Q: What does r²SCAN+rVV10 give for AlGaAs2 (100) (P-4m2) [zincblende (110)] with a CuAl2 (101) (I4/mcm) overlayer (remark: this method failed a lab check: work of separation)?
A: The work of separation is 1.34 J/m².

Q: What does HSE06+SOC give for In0.5Ga0.5P/In0.5Al0.125Ga0.375As0.6875P0.3125 on GaAs(001)?
A: The conduction band discontinuity ΔEc (positive if higher in In0.5Al0.125Ga0.375As0.6875P0.3125) is -0.277 eV, the valence band discontinuity ΔEv (positive if higher in In0.5Ga0.5P) is -0.432 eV, the computed Eg(In0.5Ga0.5P) is 1.92 eV and the computed Eg(In0.5Al0.125Ga0.375As0.6875P0.3125) is 1.21 eV.

Q: What does a dielectric-dependent hybrid+SOC give for Ca0.5Pb0.5Zr0.75Sn0.25O3/Ba0.5Sr0.5HfO3 on SrHf0.75Ti0.25O3(001) (remark: this method failed a lab check: barrier for electrons)?
A: The conduction band discontinuity ΔEc (positive if higher in Ba0.5Sr0.5HfO3) is 0.188 eV.

Q: What does r²SCAN+rVV10 give for Ag (111) (Fm-3m) with a Mg (0001) (P63/mmc) overlayer?
A: The work of separation is 1.84 J/m², the minimum atom–atom distance between film and substrate is 2.62 Å and the Φ(Mg) − Φ(Ag) is -0.613 eV.